First-principles data

With r2SCAN+rVV10, we obtain for a C atom (in C6H15O3Si; bonded to 2 H, O and C; C-O 1.44 Å, C-C 1.51 Å; one of 2 alike) of the adsorbed product of the step O-H* + Si(OEt)4 → O-Si(OEt)3* + EtOH on non-crystalline InGaZnO4 carrying 6.9 OH per nm² of surface (coverage 0.86 per nm²) (remark: one small patch, and a learned potential made the glass; the surface is metastable, as it has a lower form; the product may have lower forms) a bond length C-H of 1.09 Å and a height above the adsorbate-free surface's top heavy atom of 2.6 Å.
With transition-state theory on rev-vdW-DF2//r2SCAN+rVV10, we obtain for the reaction [C5H13O2Si]* + Ru(chd)(CO)3 → [C5H13O2Si]Ru(chd)(CO)2* + CO (Ru(chd)(CO)3 = tricarbonyl(1,3-cyclohexadiene)ruthenium) at a full inhibitor layer of trimethoxy(propyl)silane (bound by Si(nPr)(OMe)3 + H* → SiC5H13O2* + CH4O; 2.8 per nm²), less one molecule per cell, on non-crystalline SiO2 with 4.1 surface OH groups per square nanometer (1.45 nm² cell, gas at 10 Pa) (remark: not checked against measurements; an unconfirmed saddle; one patch of a glass that a learned potential made; the separated products may be too high; the slab has a lower form; with estimated vibrations) a log10 of the net rate per site in s⁻¹, ignoring competing reactions (150 °C) of -17.1, a log10 of the net rate per site in s⁻¹, ignoring competing reactions (250 °C) of -14.1 and a log10 of the net rate per site in s⁻¹, ignoring competing reactions (350 °C) of -12.1.
With detailed balance with unit sticking on optB88-vdW//rev-vdW-DF2, we obtain for HF_ads on tungsten (110) (remark: the same calculation in rev-vdW-DF2 missed its lab check on binding energies) a log10 of the desorption rate constant in s⁻¹ (200 °C) of 11.0, a log10 of the desorption rate constant in s⁻¹ (300 °C) of 11.5 and a log10 of the desorption rate constant in s⁻¹ (400 °C) of 11.8.
Calculations on (cyclopentadienyl)trimethoxohafnium adsorbed on a full inhibitor layer of butanethiol (bound by BuSH → C4H9S* + ½ H2; 5.7 per nm²), less one molecule per cell, on bare Ru(0001) (1.57 nm² cell) with transition-state theory on r2SCAN+rVV10 (remark: not checked against measurements; with estimated vibrations) yield a Arrhenius activation energy of molecular desorption (250 °C) of 0.62 eV, a log10 of the prefactor of molecular desorption in s⁻¹ (250 °C) of 18.3, a log10 of the rate constant of molecular desorption in s⁻¹ (150 °C) of 10.9 and a log10 of the rate constant of molecular desorption in s⁻¹ (250 °C) of 12.4.
Calculations on hafnium-site silver in monoclinic HfO2 (in its lowest form at each charge) with DFT (r2SCAN) (remark: not checked against measurements) yield a transition level above valence band (-1/-2) of 1.57 eV, a pressure coefficient of the transition level's height above the valence band (-1/-2) of 27 meV/GPa and a pressure coefficient of the transition level's depth below the conduction band (-1/-2) of -21 meV/GPa.
Calculations on a complex of a zinc substitutional and a zinc substitutional in Si-I (charge 0, spin 1, about D3d symmetry, nucleus: Si with 4 Si at 2.35 to 2.36 Å, 5.87 Å from the atom with the most spin, mean of 12 alike) with PBEsol on HSE06 geometries (remark: the ground state is unsure; probably depends on the cell's size) yield a net spin on the atom (in its Voronoi cell) of 0.007 electrons.